Simulation summary

an isolated pair of neutral Br and Rh atoms, lowest electronic state found, the interaction energy over the bare nuclei's repulsion by scalar-relativistic r²SCAN (remark: not checked against measurements; the basis may hold a barely bound electron too tightly) -> Coulomb screening function at an internuclear distance of 0.35 Å 0.100, Coulomb screening function at an internuclear distance of 0.4 Å 0.0806
Si-terminated MoSi₂(101̄1) slab (hexagonal bulk structure) with Si₂Cl₆ adsorbed by rev-vdW-DF2 -> Cl–Si bond length in the adsorbate 2.05 Å, Si–Si bond distance in the adsorbate 2.35 Å
gas-phase electron-impact dissociative ionization MoF + e⁻ → F⁺ + Mo + 2e⁻ by ωB97M-V//ωB97X-D3(BJ) (remark: not checked against measurements) -> thermochemical reaction threshold ΔE(0 K) 22.29 eV
the aqueous equilibrium [Sb(OH)3] + NO3⁻ + H⁺ ⇌ [Sb(NO3)(OH)2(H2O)], ligand, in any protonation state: nitrate by PBE0-D3(BJ)/SMD//B3LYP-D4 with 12 explicit outer waters (remark: not checked against measurements, and ωB97M-V/SMD's mean absolute error on binding constants is 1.8 log units) -> decadic logarithm of Keq at 25 °C -2.1
diamond cubic Si [Fd3̄m], V_Si-Ge_Si associate, charge -1, spin 3/2, about C3v symmetry by PBEsol on HSE06 geometries (remark: the ground state is unsure) -> total germanium spin population 0.24 electrons, total silicon spin population 2.76 electrons
hydroxylated monoclinic ZrO2(-111), with 4.5 bridging OH per nm², dicarbonyl(cyclopentadienyl)(ethyl)ruthenium adsorbed, 1.33 nm² cell, gas at 10 Pa by transition-state theory on optB88-vdW//r²SCAN+rVV10 (remark: not checked against measurements) -> lg θeq for molecular adsorption at 250 °C, with no reactions considered -6.5
TaSi₂ [P6₂22], point defect Pt_Ta by r²SCAN + defect scattering theory (remark: not checked against measurements) -> isotropic average of the dilute-limit defect resistivity per at.% 83.2 μΩ cm per at.%, dρ_0,a/dc (c → 0) 94.4 μΩ cm per at.%, residual resistivity increase per at.% of defects along [001], dilute limit 61.0 μΩ cm per at.%
amorphous In-Ga oxide (In:Ga = 1:1), O atom (bonded to 1 In and 2 Ga; 2.31 Å from the defect) at an O vacancy holding two H (charge +2; as one H on metal and a hydroxyl; the missing O was bonded to 1 In and 2 Ga; nearest metals Ga at 1.8 Å, Ga at 1.9 Å, In at 2.4 Å, Ga at 3.4 Å and In at 3.8 Å) by LAK on r²SCAN geometries (remark: such values missed their lab check; a learned potential made the glass) -> ¹⁷O quadrupole coupling constant (C_Q) 4.00 MHz
the gas-phase dissociation SiF3(SMe)⁺ → SiF2(SMe)⁺ + F by ωB97M-V//ωB97X-D3(BJ) (remark: not checked against measurements) -> dissociation energy D_0 4.54 eV
ordered Hf₀.₅Zr₀.₅O₂ [Pc], point defect La_Hf, polar orthorhombic phase, Hf and Zr in alternate (001) planes, charge +1, spin 1, about C1 symmetry, nucleus: Zr with 7 O at 2.03 to 2.28 Å, 7.62 Å from the atom with the most spin by HSE06 (remark: a lower, rearranged state exists; the defect's images may have set the spin's place; the isotropic part is numerically unsure by about 3 MHz; the isotropic part lacks core polarization) -> isotropic ⁹¹Zr HFCC -7.18 MHz
β-ZrF₄(100) carrying one extra ZrF₄ formula unit, ligand transfer F* + SiCl4 → Cl* + SiFCl3, which hands Cl to the added Zr atom (originally bonded to 6 F), 1.54 nm² cell by r²SCAN+rVV10 (remark: not checked against measurements) -> adsorption energy of the reactant in the initial state, negative when bound -0.46 eV, ΔEr from isolated reactants to desorbed products -0.27 eV, reaction energy to the adsorbed products, referenced to the separated reactants, excluding desorption -0.76 eV, product desorption energy 0.49 eV
gas-phase reaction MoCl5 + cyclo[OSiH2OSiH2OSiH2OSiH2] → Mo(OSiH2OSiH2OSiH2OSiH2Cl)Cl4, second reactant: a molecular model of a siloxane ring of four Si; surface modeled: silica by r²SCAN-D4//ωB97X-D3(BJ) (remark: not checked against measurements) -> reaction enthalpy ΔHr (298 K) -29.5 kJ mol⁻¹